Simulation summary

Within r²SCAN, Ni2CuAl (space group P4/mmm, #123) is found to have a calculated band gap E_g of 0.00 eV.